Computed values

Crystal & Space group & System & Functional & Remark & Result \\
\hline
TiNiSi-type MnCoSi & - & 600 K & r²SCAN & metallic, and in good metals electrons carry most of the heat; by PBEsol, their part is 13 W/(m K) at 300 K; the lattice part leaves out scattering by electrons, so may be too high & lattice thermal conductivity (a) 5.1 W/(m K); lattice thermal conductivity (b) 6.4 W/(m K); lattice thermal conductivity (c) 7.2 W/(m K) \\
Be2SnGeP4 & I-4, tetragonal & 600 K & r²SCAN & - & lattice thermal conductivity (a) 19 W/(m K); lattice thermal conductivity (b) 19 W/(m K); lattice thermal conductivity (c) 16 W/(m K) \\
BaSn2O3 & Cmcm, orthorhombic & 300 K & r²SCAN & - & lattice thermal conductivity (a) 1.4 W/(m K); lattice thermal conductivity (b) 0.91 W/(m K); lattice thermal conductivity (c) 1.9 W/(m K) \\
GdAlO3 & R-3c, rhombohedral & 600 K & r²SCAN & - & lattice thermal conductivity (a) 3.2 W/(m K); lattice thermal conductivity (b) 3.2 W/(m K); lattice thermal conductivity (c) 4.1 W/(m K) \\
Na2BaSi2O6 & P21, monoclinic & 300 K & r²SCAN & - & lattice thermal conductivity 1.5 W/(m K); isotopically pure lattice thermal conductivity 1.5 W/(m K); lattice thermal conductivity in 100 nm grains 1.3 W/(m K); lattice thermal diffusivity 0.69 mm²/s; isochoric heat capacity 2.13 MJ/(m³ K); heat capacity weighted anharmonic linewidth percent of frequency 4.1 \\
Ba2MgH6 & P-3m1 & at 300 K & r²SCAN & - & lattice thermal conductivity (a) 4.9 W/(m K); lattice thermal conductivity (b) 4.9 W/(m K); lattice thermal conductivity (c) 6.2 W/(m K) \\
gamma-Y2Si2O7 & - & 600 K & r²SCAN & - & lattice thermal conductivity 3.1 W/(m K); isotopically pure lattice thermal conductivity 3.1 W/(m K); lattice thermal conductivity in 100 nm grains 2.5 W/(m K); lattice thermal diffusivity 1.1 mm²/s; isochoric heat capacity 2.84 MJ/(m³ K); heat capacity weighted anharmonic linewidth percent of frequency 4.1 \\
Pb2TeO5 & C2/c, monoclinic & 300 K & r²SCAN & - & lattice thermal conductivity 1.4 W/(m K); isotopically pure lattice thermal conductivity 1.4 W/(m K); lattice thermal conductivity in 100 nm grains 1.2 W/(m K); lattice thermal diffusivity 0.61 mm²/s; isochoric heat capacity 2.27 MJ/(m³ K); heat capacity weighted anharmonic linewidth percent of frequency 5.2 \\
AgGa3As2Se2 & P-4m2, tetragonal & 300 K & r²SCAN & - & lattice thermal conductivity (a) 2.9 W/(m K); lattice thermal conductivity (b) 2.9 W/(m K); lattice thermal conductivity (c) 0.93 W/(m K) \\
Ba3In2P4 & C2/c & at 300 K & r²SCAN+rVV10 & - & lattice thermal conductivity 1.6 W/(m K); isotopically pure lattice thermal conductivity 1.6 W/(m K); lattice thermal conductivity in 100 nm grains 1.0 W/(m K); lattice thermal diffusivity 1.2 mm²/s; isochoric heat capacity 1.31 MJ/(m³ K); heat capacity weighted anharmonic linewidth percent of frequency 1.9 \\
ZnFeP2O7 & P-1, triclinic & 600 K & r²SCAN+U & - & lattice thermal conductivity (a) 1.4 W/(m K); lattice thermal conductivity (b) 1.9 W/(m K); lattice thermal conductivity (c) 1.6 W/(m K) \\
2H-CuInO2 & - & 300 K & r²SCAN & - & lattice thermal conductivity (a) 25 W/(m K); lattice thermal conductivity (b) 25 W/(m K); lattice thermal conductivity (c) 41 W/(m K) \\
V2Co2GaSb & I-42d, tetragonal & 300 K & r²SCAN & - & lattice thermal conductivity (a) 16 W/(m K); lattice thermal conductivity (b) 16 W/(m K); lattice thermal conductivity (c) 14 W/(m K) \\
CaYAsSe & R3m, rhombohedral & 600 K & r²SCAN+rVV10 & - & lattice thermal conductivity (a) 4.9 W/(m K); lattice thermal conductivity (b) 4.9 W/(m K); lattice thermal conductivity (c) 3.3 W/(m K) \\
delafossite CuScO2 & R-3m, rhombohedral & 600 K & r²SCAN & - & lattice thermal conductivity (a) 8.3 W/(m K); lattice thermal conductivity (b) 8.3 W/(m K); lattice thermal conductivity (c) 12 W/(m K) \\
Ba7Ti2Nb4O21 & R-3m, rhombohedral & 300 K & r²SCAN & - & lattice thermal conductivity (a) 3.4 W/(m K); lattice thermal conductivity (b) 3.4 W/(m K); lattice thermal conductivity (c) 2.9 W/(m K) \\